crystal  case  theory  remark  free energy of reaction (each gas at 1 bar, with the by-product removed to the gas, 25 °C) [eV]  free energy of reaction (each gas at 1 bar, with the by-product removed to the gas, 400 °C) [eV]  free energy of reaction (each gas at 1 bar, with the by-product removed to the gas, 900 °C) [eV]
amorphous SiCN:H dielectric whose H atomic fraction is 39% (represented by Si<sub>36</sub>N<sub>22</sub>C<sub>28</sub>H<sub>54</sub>)  reaction Si-H + H2S → Si-SH + H2 of one molecule with one Si-H bond, at one 1.49 Å bond picked for a low transition state, with the attacked Si bonded to 1 H, 2 N and 1 C, and the leaving H to 1 Si  r²SCAN+rVV10  this method missed its lab check on reaction energies; the glass is a bond-switching model  -0.56  -0.44  -0.33